Simulation summary

At the HSE12s level, a neutral N vacancy (site 1 of 6) in HfNb3V2N6 (space group P3m1) (48-atom cell) shows a DOS near E_F (about ±0.4 eV) of 0.252 states/eV per atom.
At the optB88-vdW level, Mg2Rh3Si (space group #65) shows a DOS near E_F (about ±0.4 eV) of 0.240 states/eV per atom.
According to DFT-PBEsol, CSi5 (space group #164) has a DOS near E_F (about ±0.4 eV) of 0.146 states/eV per atom.
According to DFT-HSE06, Mo substituting for Ti (site 5 of 5) in HfTi5NbN7 (space group Imm2) (10% Mo) (remark: doubtful: the cells may differ in a second way, such as a distortion that only some of them made, so their differences needn't come from the stated change) has a DOS near E_F (about ±0.4 eV) of 0.252 states/eV per atom.
According to DFT-r2SCAN, Ge3SiTiW (space group #5) has a DOS near E_F (about ±0.4 eV) of 0.360 states/eV per atom.
At the r2SCAN+D3(BJ)-ATM+SOC level, the point defect Zn_Al (next to 8 Al and 4 Rh) in Al5Rh2 (space group #194) (substituted fraction x = 1/20) shows a DOS near E_F (about ±0.4 eV) of 0.231 states/eV per atom.
At the HSE12s level, the point defect Pb_Ge (site 1 of 3) in Ge4Rh (space group #152) (substituted fraction x = 1/24) shows a DOS near E_F (about ±0.4 eV) of 0.225 states/eV per atom.
According to DFT-r2SCAN, the neutral point defect v_O (next to 2 Ta) in K3O9Ta2Ti (space group #164) (supercell of 30 atoms) has a DOS near E_F (about ±0.4 eV) of 0.000 states/eV per atom.